Simulation summary

Within r²SCAN, NaAgTe (space group P63/mmc) is found to have a V/N of 26.3 Å^3/atom.